Task: estimate the DFT (PBEsol) result for Sr4RhAg3 (space group R-3m).
Answer: electronic DOS in a window of about ±0.2 eV centered on the Fermi energy 0.534 states/eV per atom, Hill shear modulus 17.11 GPa, Hill-averaged Young's modulus 44.65 GPa, elastic stiffness constant C11 60.25 GPa, elastic stiffness constant C12 28.42 GPa and elastic stiffness constant C13 24.82 GPa

Task: estimate the SG4 result for HgPbMg2Te4 (space group C2/m).
Answer: electronic DOS in a window of about ±0.2 eV centered on the Fermi energy 0.234 states/eV per atom

Task: estimate the MS-PBEl result for Rh2Pt5 (space group C2/m) (+2% uniaxial strain along [100]).
Answer: electronic DOS in a window of about ±0.2 eV centered on the Fermi energy 1.768 states/eV per atom

Q: What does hybrid DFT (HSE06) give for Ge2Si5C (space group P3m1) (at 3 GPa)?
A: The electronic DOS in a window of about ±0.2 eV centered on the Fermi energy is 0.042 states/eV per atom.